Computed values

amorphous InGaZnO4, Ga atom (bonded to 4 O; to 5 O without the defect; 3.98 Å from the defect) at an O vacancy holding two H (charge 0; as two H on metals; the missing O was bonded to 3 In and 1 Zn; nearest metals In at 1.8 Å, Zn at 2.0 Å, In at 2.2 Å, In at 2.6 Å and Ga at 3.5 Å) | LAK on r2SCAN geometries (remark: such values missed their lab check; a learned potential made the glass; includes a lasting rearrangement of the glass; the sign means little, as η is near 1) | quadrupole interaction constant C_Q of the ⁷¹Ga nucleus: -19.6 MHz
NH2/NH-terminated amorphous Si3N4 (4.3 NH2/nm², 4.3 NH/nm²), reaction Mo(CO)6 → Mo(CO)5* + CO at a full inhibitor layer of acetic acid (bound by AcOH + NH2* → C2H3O2* + NH3; 4.3 per nm²), less one molecule per cell,, 10 Pa gas pressure, 1.16 nm² cell | transition-state theory on rev-vdW-DF2//r2SCAN+rVV10 (remark: not checked against measurements; its edge-sharing tetrahedra may be unusually reactive; one patch of a glass that a learned potential made; the slab has a lower form; with estimated vibrations) | base-10 logarithm of the per-site net rate in s⁻¹ at 150 °C, assuming no competing reactions: -10.9 | base-10 logarithm of the per-site net rate in s⁻¹ at 250 °C, assuming no competing reactions: -8.9 | base-10 logarithm of the per-site net rate in s⁻¹ at 350 °C, assuming no competing reactions: -7.5